Simulation summary

Calculations on ScAlN2 in Pmc21 with PBEsol yield a density of 3.545 g/cm³ and a mean distance to the nearest neighbour of 1.937 Å. Calculations on rhombohedral strontium lanthanum oxide (Sr3La4O9) in R3 with HSE06 yield a density of 5.392 g/cm³, a mean distance to the nearest neighbour of 2.356 Å, a lattice constant a of 6.187 Å, a lattice constant c of 26.82 Å and a mean distance from Sr to its 3 nearest neighbours of 2.471 Å. Calculations on tetragonal vanadium ruthenium silicide (VRu2Si) in P42/mmc with r2SCAN yield a density of 9.057 g/cm³, a mean distance to the nearest neighbour of 2.534 Å, a lattice constant a of 5.925 Å, a lattice constant c of 5.873 Å and a mean distance from Si to its 8 nearest neighbours of 2.534 Å. With PBEsol, we obtain for Fe6MnCo2 in R-3 a density of 8.573 g/cm³, a mean distance to the nearest neighbour of 2.419 Å, a lattice constant a of 6.844 Å, a lattice constant c of 7.275 Å, a mean distance from Co to its 8 nearest neighbours of 2.421 Å and a mean distance from Mn to its 8 nearest neighbours of 2.422 Å. Calculations on orthorhombic LaZn2GeC in Cmcm with r2SCAN yield a density of 6.711 g/cm³, a mean distance to the nearest neighbour of 2.243 Å, a lattice constant a of 3.950 Å, a lattice constant b of 12.16 Å, a lattice constant c of 7.300 Å and a mean distance from C to its 2 nearest neighbours of 1.965 Å. Calculations on monoclinic Mg8Zn2S8TeSe in Cm with PBEsol yield a density of 2.834 g/cm³, a mean distance to the nearest neighbour of 2.429 Å, a lattice constant a of 32.87 Å, a lattice constant b of 4.038 Å, a lattice constant c of 6.977 Å and a β of the conventional cell of 94.16 °. Calculations on tetragonal intermetallic Ti5NbMo4Co2 in I4/mmm with r2SCAN yield a density of 7.634 g/cm³, a mean distance to the nearest neighbour of 2.677 Å, a lattice constant a of 4.407 Å, a lattice constant c of 18.68 Å, a mean distance from Ti to its 8 nearest neighbours of 2.692 Å and a mean distance from Nb to its 8 nearest neighbours of 2.731 Å. Calculations on FePd3Ag in C2/m with PBEsol (remark: doubtful: the cells may differ in a second way, such as a distortion that only some of them made, so their differences needn't come from the stated change) yield a density of 11.10 g/cm³, a mean distance to the nearest neighbour of 2.630 Å, a lattice constant a of 10.27 Å, a lattice constant b of 2.753 Å, a lattice constant c of 10.23 Å and a β of the conventional cell of 92.88 °.